First-principles data

| compound | space group | case | method | remark | result |
|---|---|---|---|---|---|
| NbReSi | No. 157 | neutral Si-site vacancy (V<sub>Si</sub>) (6-fold site), 27-atom supercell, referenced to the pure elements | PET-OMat-S (machine-learned potential) | - | formation enthalpy 1.70 eV |
| Ag<sub>4</sub>Al | No. 166 | - | r2SCAN | - | unit-cell edge length a 2.910 Å; lattice parameter c 34.60 Å |
| SnGeN2 | Ima2 | (010) surface, 11.7 Å film | LDA | doubtful: it includes the strain energy of another functional's geometry | E<sub>surf</sub> 1.25 J m⁻² |
| Na2Te | - | (110) film, about 8 Å thick | PBE+D3(BJ) | - | IP 4.56 eV |
| MnFeNi | No. 107 | (110) surface, 5.2 Å thick layer | MEAM (force field) | - | E<sub>surf</sub> 1.96 J m⁻² |
| InNbSi<sub>2</sub> | No. 160 | - | PBEsol | - | cell volume per atom 18.5 A^3/atom |
| CuZn | R-3m | - | rev-vdW-DF2 | - | density of states within about 0.2 eV of the Fermi energy 0.268 states/eV per atom; ⟨v<sub>F</sub>⟩ 11.77 10⁵ m/s |
| PbHgTe2 | R3m | - | PET-OMat-S+D3(BJ) (machine-learned potential) | - | cell volume per atom 37.2 A^3/atom |
| ilmenite-type MnGeO3 | R-3 | B substituting for Ge, 1 in 8 | r2SCAN | - | unit-cell edge length a 4.976 Å; lattice parameter c 14.33 Å; average nearest-neighbor distance at the 6-coordinate dopant site 2.132 Å; ΔV<sub>atom</sub>/V<sub>atom</sub> -1.917 % |
| SnGe<sub>2</sub>SeTe<sub>2</sub> | No. 156 | - | PBEsol | - | unit-cell edge length a 4.170 Å; lattice parameter c 10.43 Å; mass density 6.325 g cm⁻³; mean NN distance 2.840 Å; minimum interatomic distance 2.838 Å |
| 1T-TaS2 | P-3m1 | sheet, 3 layers | PBE | - | density of states within about 0.2 eV of the Fermi energy 0.482 states/eV per atom |
| Mo4SeTe7 | P3m1 | - | rev-vdW-DF2 | - | unit-cell edge length a 3.505 Å; lattice parameter c 27.88 Å |
| Cd<sub>2</sub>SSe | No. 123 | (110) surface, 11.1 Å thick layer | PBEsol | - | mean NN distance 2.690 Å; film thickness t from the outermost nuclear positions 8.778 Å; minimum interatomic distance 2.597 Å |
| wurtzite magnesium telluride | - | (10-10) surface, 4.0 Å thick layer | LDA | - | IP 6.09 eV |
| SiGe | No. 8 | S-on-Ge substitution (S<sub>Ge</sub>) (site 5 of 5), substitution level 1/15 | PBEsol | - | unit-cell edge length a 6.831 Å; b lattice parameter 3.918 Å; lattice parameter c 16.10 Å; average nearest-neighbor distance at the 4-coordinate dopant site 2.436 Å; ΔV<sub>atom</sub>/V<sub>atom</sub> -0.399 % |
| Hf<sub>4</sub>Si<sub>3</sub>GeO<sub>16</sub> | No. 215 | - | PBE | - | cell volume per atom 23.9 A^3/atom |